C6H8MnO4 [C2/c] / r2SCAN+rVV10 shifted to the HSE06 gap / RI at 589 nm (almost normal to the bc plane) 1.56 / index of refraction for b-polarized light (589 nm) 1.61 / index of refraction at 589 nm for light polarized 4° from the c-axis 1.66
Na₃TiF₈ [Cmcm] / r2SCAN shifted to the HSE06 gap / refractive index for 589 nm light polarised parallel to the a-axis 1.44 / index of refraction for b-polarized light (589 nm) 1.59 / refractive index at 589 nm for light polarized along c 1.43
K₃GaS₃ [C2/m] / r2SCAN+rVV10 shifted to the HSE06 gap / index of refraction at 589 nm for light polarized 35° from the c-axis 1.91 / index of refraction for b-polarized light (589 nm) 1.97 / index of refraction at 47° to the a-axis for a wavelength of 589 nm 1.98
C6H17AsN2O5 [P-1] / r2SCAN+rVV10 shifted to the HSE06 gap / refractive index for 589 nm light polarised at an angle of 40° to the b-axis 1.60 / index of refraction at 20° to the a-axis for a wavelength of 589 nm 1.60 / index of refraction at 589 nm for light polarized 20° from the c-axis 1.64
SrPaMoO6 [P-31c] / r2SCAN shifted to the HSE06 gap / refractive index for 589 nm light polarised normal to the c axis 2.15 / refractive index at 589 nm for light polarized along c 1.66
ScAlCO [P6₃mc] / r2SCAN shifted to the HSE06 gap / refractive index for 589 nm light polarised normal to the c axis 2.81 / refractive index at 589 nm for light polarized along c 2.51
Rb₂LiTiCl₆ [C2/m] / r2SCAN+U+rVV10 shifted to the HSE06 gap / index of refraction at 18° to the a-axis for a wavelength of 589 nm 1.76 / index of refraction for b-polarized light (589 nm) 1.77 / index of refraction at 589 nm for light polarized 18° from the c-axis 1.79
Sr5Fe3F19 [Cc] / r2SCAN+U shifted to the HSE06 gap / index of refraction at 589 nm for light polarized 3° from the c-axis 1.52 / index of refraction for b-polarized light (589 nm) 1.54 / RI at 589 nm (almost normal to the bc plane) 1.54
CaCu₃O(PO₄)₃ [P2₁/m] / r2SCAN shifted to the HSE06 gap / index of refraction for b-polarized light (589 nm) 2.14 / index of refraction at 30° to the a-axis for a wavelength of 589 nm 1.69 / index of refraction at 589 nm for light polarized 42° from the c-axis 3.73
C₁₆H₁₅NO₄S [P1̄] / r2SCAN+rVV10 shifted to the HSE06 gap / index of refraction at 589 nm for light polarized 31° from the c-axis 1.64 / index of refraction at 27° to the a-axis for a wavelength of 589 nm 1.90 / refractive index for 589 nm light polarised at an angle of 35° to the b-axis 1.96
InGaI₂ [R3̄m] / r2SCAN+rVV10 shifted to the HSE06 gap / refractive index for 589 nm light polarised normal to the c axis 3.29 / refractive index at 589 nm for light polarized along c 3.35
KHBr [C2/m] / r2SCAN+rVV10 shifted to the HSE06 gap / index of refraction at 589 nm for light polarized 46° from the c-axis 1.55 / index of refraction for b-polarized light (589 nm) 1.55 / index of refraction at 44° to the a-axis for a wavelength of 589 nm 1.58
Fr2PuO5 [P4/mmm] / r2SCAN+rVV10 shifted to the HSE06 gap / refractive index for 589 nm light polarised normal to the c axis 1.99 / refractive index at 589 nm for light polarized along c 2.12
SrLaAuS₃ [P2₁/m] / r2SCAN+rVV10 shifted to the HSE06 gap / refractive index n for 589 nm light polarised almost normal to the a–b plane 2.73 / index of refraction for b-polarized light (589 nm) 2.74 / index of refraction at 4° to the a-axis for a wavelength of 589 nm 3.06
NaCo(SO4)2 [C2/m] / r2SCAN+U shifted to the HSE06 gap / refractive index at 589 nm for light polarized along c 1.94 / refractive index for 589 nm light polarised at an angle of 8° to the b-axis 2.10 / RI at 589 nm (almost normal to the bc plane) 2.15
K₃PaO₄ [Cmmm] / r2SCAN shifted to the HSE06 gap / refractive index for 589 nm light polarised parallel to the a-axis 1.71 / index of refraction for b-polarized light (589 nm) 1.84 / refractive index at 589 nm for light polarized along c 1.79